Simulation summary

[r²SCAN+rVV10] short-circuited Mo(110)/HfO₂(001)/Mo(110) capacitor with a polar Pca2_1 film, 8 cation planes thick, bcc Mo strained to fit the film, abrupt single-domain model, polarization counted from cubic fluorite, with 1 O removed for each outermost cation at its top interface, polarized toward the top interface, at the interface that the polarization points toward (remark: not checked against measurements; the film reconstructed here): areal density of contacts from the film's Hf to the electrode's Mo = 35.7 per nm², shortest length of contacts from the film's Hf to the electrode's Mo = 2.67 Å, mean length of contacts from the film's Hf to the electrode's Mo = 3.25 Å
[HSE06] amorphous InGaZnO₄ containing an O_i defect, mean over 3 sites with 2 In + 1 Ga around the defect's anion (remark: a learned potential made the glass; not checked against measurements; it may sooner change its charge at some sites; a lower hop is often missed): lowest single-hop barrier (charge -2, the spare oxide ion moves on) = 0.99 eV
[LC-ωPBE-D3(BJ)/SMD//B3LYP-D4] cleavage of the Si–N bond by aqueous F⁻ in the SiF₃-N(CH₃)SiH₃ cluster model of SiCN, 3 further explicit waters, etchant at 1 mol/L, associative path (remark: this method missed its lab check; ωB97M-V's Si-N barriers are far below those from measured etch rates): Gibbs energy barrier at 25 °C (largest rise from the reactants or any minimum reached first) = 39.3 kJ/mol, log10 of the Eyring rate per bond in s⁻¹ (25 °C, 1 mol/L of etchant) = 5.9
[BEEF-vdW on rescaled rev-vdW-DF2 geometries] substitutional Pd at a top-layer Si site of the Si-terminated IrSi(011) surface, axes b < a < c (remark: the same calculation in rev-vdW-DF2 missed its lab check on pure metals; reference state: a whole plane shifted sideways, so it may depend on the slab's size): segregation energy (from the like site 4.5 Å deep, negative if this site is favored) = -1.47 eV
[r²SCAN] non-crystalline Ga-Zn oxide of metal composition Ga:Zn = 5:1, O atom (bonded to 3 Ga; 3.40 Å from the defect) at an O vacancy (charge 0; the missing O was bonded to 3 Ga; nearest metals Ga at 1.5 Å, Ga at 1.7 Å, Ga at 2.4 Å, Ga at 3.1 Å and Ga at 3.4 Å) (remark: such values missed their lab check; a learned potential made the glass): quadrupole coupling C_Q of ¹⁷O = 5.72 MHz, field-gradient asymmetry η = 0.52
[r²SCAN] amorphous In-Ga-Zn-O (In:Ga:Zn = 2:3:1), O atom (bonded to 2 In, 1 Ga and 1 Zn; 3.79 Å from the defect) at interstitial H (charge -1; as H on metal; nearest metals Ga at 1.9 Å, In at 1.9 Å, Ga at 3.0 Å, Ga at 3.2 Å and Ga at 3.3 Å) (remark: not checked against measurements; a learned potential made the glass; usually not the lowest form at this charge; without the cell's charged background, about 0.2 eV higher per unit of positive charge; with the core hole its sign may differ): initial-state O 1s binding-energy shift (relative to its element's mean in the defect-free film) = -0.02 eV, initial-state O 1s binding-energy shift (relative to the same atom without the defect) = -0.43 eV
[HSE06 on r²SCAN geometries] amorphous In-Ga-Zn-O (In:Ga:Zn = 2:1:3), O atom (bonded to 4 Zn; 2.89 Å from the defect) at an O vacancy holding two H (charge 0; as two H on metals; the missing O was bonded to 1 Ga and 3 Zn; nearest metals Zn at 1.9 Å, Zn at 2.0 Å, Zn at 2.5 Å, Ga at 3.2 Å and Zn at 3.3 Å) (remark: such values missed their lab check; a learned potential made the glass): quadrupole coupling C_Q of ¹⁷O = 3.00 MHz
[HSE06] m-HfO₂, nearest-neighbor Sc_Hf–V_O pair, on the O site with 3 Hf neighbours at a mean 2.08 Å, net spin 0 μB at charge +1 and 1 μB at charge 0, in a metastable form at charge 0 (remark: the host also self-traps holes; such energies were too low in their lab check): vertical emission energy if radiative (hole capture at charge 0) = 2.81 eV, vertical photoionization energy (hole release from charge +1) = 5.35 eV
[LAK on r²SCAN geometries] amorphous In-Ga-Zn-O (In:Ga:Zn = 2:1:2), In atom (with a share of the trapped electrons; neighbours O at 2.06, 2.22, 2.22 and 2.25 Å; nearest metal In at 2.84 Å; 2.06 Å from the defect) at an O vacancy with one H 2.9 Å away (charge -1; as H on metal; the missing O was bonded to 2 Ga and 1 Zn; the metals nearest to the vacant site are In at 2.1 Å, In at 2.1 Å, Zn at 2.2 Å, Zn at 3.3 Å and Ga at 3.4 Å) (remark: such values missed their lab check, which had only other elements; a learned potential made the glass; it may ionize in a larger cell; metals trap two of the electrons, and in HSE06 such forms are almost never as stable as charge +1; includes a lasting rearrangement of the glass): quadrupole coupling C_Q of ¹¹⁵In = -201 MHz, field-gradient asymmetry η = 0.41
[RPBE at r²SCAN's lattice] fluorite CaF₂, nearest-neighbor O_F–Fᵢ pair, charge -1, C3v symmetry, local vibrational mode: the 2nd highest of 3, 2-fold degenerate (remark: may lie within the host's longitudinal optical band): harmonic wavenumber = 463 cm-1
[GGA-PBEsol] H diffusion along the Σ11 (332)[1-10] symmetric tilt grain boundary in bcc Mo (remark: the same calculation in r2SCAN missed its lab check): energy of the substitutional H above the most stable state of H there = 1.70 eV, energy of the interstitial H above the most stable state of H there = 0.00 eV
[r²SCAN+rVV10] amorphous Ta₂O₅ with 4.7 OH groups/nm², C atom (in C5H16NSi, which has no bond to the surface; bonded to 3 H and Si; one of 3 alike) of reacted SiMe3(NMe2) (turned into C5H16NSi (with H from the slab, with no bond to the surface)), coverage 0.79 per nm² (remark: one small patch, and a learned potential made the glass; the surface is metastable, as it has a lower form; other products may be lower): bond length C-H = 1.09 Å, bond length C-Si = 1.85 Å, height above the adsorbate-free surface's top heavy atom = 1.3 Å
[r²SCAN+rVV10] Cl/Si₀.₅Ge₀.₅(100)-(2×1) with two Cl per dimer, one on each atom, surface Ge atom (bonded to Cl and 2 Ge, and to F of the adsorbate; 2.1 Å below the adsorbate-free surface's top heavy atom) beside reacted XeF2 (split into Xe (with no bond to the surface), F (on Ge and Si) and F (on Si)), coverage 0.82 per nm² (remark: one random arrangement of the alloy; other products may be lower): bond length Ge-Cl = 2.12 Å, shortest bond length Ge-Ge = 2.42 Å, longest bond length Ge-Ge = 2.46 Å, bond length Ge-F (to the adsorbate) = 2.02 Å
[r²SCAN on HSE06 geometries] α-quartz SiO2 (P3221), B on Si's site next to interstitial Li, charge -1, spin 1/2, about C1 symmetry, nucleus: Si with 4 O at 1.66 to 1.75 Å and 1 Li at 2.60 Å, with the most spin (remark: this charge is never the stable one): net spin on the atom (in its Voronoi cell) = 0.400 electrons
[HSE06//r²SCAN+rVV10] Pt adatom on single-layer 1T-HfS₂ (remark: the same calculation in r2SCAN+rVV10 missed its lab check on barriers): hopping diffusion barrier in the easiest direction = 0.641 eV
[TASK on r²SCAN geometries] GaAs:Zr (F-43m, N_Zr = 3.4×10²⁰ cm⁻³, 1.56% of Ga sites), periodic array of neutral dopants, at the undoped r2SCAN lattice, no spin-orbit coupling (remark: not checked against measurements): mean energy of the minority-spin Zr d level in the conduction band (above the valence band edge) = 2.42 eV, bottom of the minority-spin Zr d level in the conduction band (above the valence band edge) = 2.24 eV, top of the minority-spin Zr d level in the conduction band (above the valence band edge) = 2.58 eV, filling of the minority-spin Zr d level in the conduction band = 0.0 %, share on Zr of the minority-spin Zr d level in the conduction band = 44 %
[r²SCAN] NbC (Fm-3m), interstitial F, another low site, F takes a site of C and pushes that atom out, F next to 6 Nb and 4 C, host C displaced off the lattice sites, 0.42 Å from the nearest ideal C site (remark: rough, from a coarse k-mesh): relaxation volume = 12.8 Å³
[LDA] polar orthorhombic (Pca21) Hf₀.₅Zr₀.₅O₂ with Ho on 18.8% of the cation sites and compensating vacancies on 4.69% of the O sites, stress-free, one quasi-random Hf13Zr13Ho6O61 cell (remark: not checked against measurements; the polar phase is strongly distorted; a more distorted form of the stress-free polar phase is lower): Hill bulk modulus = 200 GPa, Hill shear modulus = 80 GPa
[r²SCAN+rVV10] initially clean Au(100) after adsorption of 11.9 S atoms per nm², reaction H2S(g) → S(surface) + H2(g), 1.34 nm² cell (remark: this method missed its lab check; a rebuilt layer, which a real surface needn't reach): mean reaction energy (from zero up to this coverage) = -0.13 eV
[HISS] diamond cubic Si (Fd-3m), Au on Si's site next to S on Si's site, net spin 2 μB at charge +1 and 1 μB at charge 0 (remark: the spin is unsure; this method missed its lab check): transition level above valence band (+1/0) = 0.69 eV, transition level below conduction band (+1/0) = 0.73 eV
[ωB97X-D3(BJ)] gas-phase protolysis MoO2(acac)2 + CH3OH → MoO2(CH3O)(acac) + Hacac, Hacac: acetylacetone (enol), acac: acetylacetonate: Mo-O distance (reacting bond in the first reactant) = 2.00 Å, Mo-O Mayer bond order (reacting bond in the first reactant) = 0.95, Hirshfeld charge on the Mo in the first reactant = 0.93 e, H-O distance (reacting bond in the second reactant) = 0.96 Å, H-O Mayer bond order (reacting bond in the second reactant) = 0.98
[r²SCAN] Ag at the Σ3 (111) symmetric tilt boundary about [11̄0] in bcc W, substituting for W, 2.87 solute atoms per nm²: shortest Ag-W distance = 2.89 Å, Bader charge of the Ag solute = -0.44 e, expansion normal to the boundary, relative to the clean one = -0.03 Å
[rev-vdW-DF2] surface step AlCl* + H* → Al* + HCl* on the Al/Ru-terminated RuAl(110) surface (remark: this method missed its lab check; the path's real top is probably higher; only an estimate, as no saddle converged): activation barrier from the separately adsorbed reactants = 2.34 eV
[rev-vdW-DF2] reaction MoF₆* + Si* → MoF₅* + SiF* on Si-terminated Mo₃Si(110) precovered with 8.9 Si per nm², 1.35 nm² cell (remark: this method missed its lab check on clean surfaces' barriers; the barrier may be far too high, as the path may not begin at the reactant's lowest pose; the barrier may be too low, as DFT didn't follow the whole path; DFT didn't follow the whole path): activation barrier from the separately adsorbed reactants = 1.14 eV